With r²SCAN+U shifted to the HSE06 gap, we obtain for Ag<sub>3</sub>CoCl<sub>2</sub>F<sub>6</sub> (P-1) a long-wavelength birefringence of 0.938, a birefringence at 589 nm of 1.520, a threshold energy for direct absorption of 1 per micrometer of 1.24 eV, a calculated absorption threshold measured from the band-gap energy of 0.04 eV, a threshold energy for direct absorption of 10 per micrometer of 1.38 eV and a theoretical maximum power conversion efficiency of a 0.5 μm thick solar cell from direct absorption of 31.6 %.